DFT results

polar orthorhombic HfO2 with Sn substituting for 25% of the cations, fully relaxed, single Hf24Sn8O64 SQS / DFT-LDA (remark: not checked against measurements) / mean optical permittivity: 5.15
gaseous Mg(acac)2(thf), acac: acetylacetonato, thf: tetrahydrofuran / PBE0-D3(BJ) / shortest Mg-O distance (centre to ligand): 1.972 Å / longest Mg-O distance (centre to ligand): 2.113 Å / intrinsic atomic orbital charge on the central Mg: 1.64 e / Bader charge on the central Mg: 1.77 e
three-layer MoSe2/WSe2/MoSe2 van der Waals heterostructure with the bottom-to-top stacking sequence AbA CaC AbA, registry given bottom first, anions in caps, strained to a shared lattice constant a / optB86b-vdW (remark: not checked against measurements) / lattice constant: 3.293 Å / interlayer binding energy (per interface): 24.84 meV/Å² / electrostatic potential step (vacuum above minus below): 0.0 mV / out-of-plane 2D polarization (positive upward): 0.000 pC/m
surface reaction H2O2_ads → OOH_ads + H_ads on single-crystal Ir(111) / RPBE//rev-vdW-DF2 (remark: not checked against measurements) / reaction energy (each species adsorbed separately): 0.01 eV